First-principles data

formula, case, method, remark, result
free-standing (112) slab of tetragonal (P42/nmc) ZrO2 with 8 cation layers, "+1.5% biaxially strained bare slab, indexed to a 3.6 × 3.6 × 5.2 Å cell", one-shot HSE06 on r²SCAN+rVV10 orbitals and geometries, not checked against measurements; it may have no barrier to the lower form; only metastable, "surface energy (mean of both faces, relative to the equally strained crystal) 1.54 J/m²; total energy referenced to the zero-strain bulk monoclinic phase (space group P21/c) 571.1 meV per cation"
free-standing (010) slab of polar orthorhombic (Pca21) HfO2 with 6 cation layers, "polar axis along c, under -1.5% biaxial strain, clean surfaces", r²SCAN+rVV10, not checked against measurements, "surface energy (mean of both faces, relative to the equally strained crystal) 2.44 J/m²; total energy referenced to the zero-strain bulk monoclinic phase (space group P21/c) 713.4 meV per cation; bulk energy change from the unstrained monoclinic (P21/c) phase to the parent crystal at the slab's strain 65.8 meV per cation; absolute difference in E_vac between the top and bottom surfaces 0.00 eV"
unsupported (010) nanosheet comprising 6 cationic layers of m-Hf0.5Zr0.5O2 (P21/c), "Hf/Zr on alternate atomic planes, both surfaces substituted, each with 1 × (3 O → 2 N) per 27 Å² cell", r²SCAN on r²SCAN+rVV10 geometries, not checked against measurements, "surface energy (mean of both faces, relative to the crystal and free NH3 and H2O at 0 K) 5.11 J/m²; formation energy relative to bulk monoclinic P21/c and gas-phase NH3 and H2O at 0 K 1411.1 meV per cation; oxygen-to-nitrogen exchange reaction energy of the bare film with NH3, evolving H2O, per 3 O replaced by 2 N (negative when favoured) 6.038 eV; absolute difference in E_vac between the top and bottom surfaces 2.10 eV"